[DFT (PBEsol)] Mg4SSeTe2 in P3m1, #156 (remark: without LO-TO splitting): maximum zone-center phonon frequency (no LO-TO splitting) = 362 1/cm
[r²SCAN+rVV10] AlBN2 in Pm, #6, +3.6% (100) biaxial strain, out-of-plane dimension fixed: average nearest-neighbor distance = 1.561 Å, minimum first-shell coordination distance d_min of B = 1.383 Å, maximum distance from B to its first-shell neighbors = 1.383 Å
[hybrid DFT (HSE06)] PtB in P-3m1: density of states within about 0.2 eV of the Fermi energy = 0.075 states/eV per atom
[DFT (r2SCAN)] Sn3Si5 in R3m, at 8 GPa: calculated band gap = 0.2 eV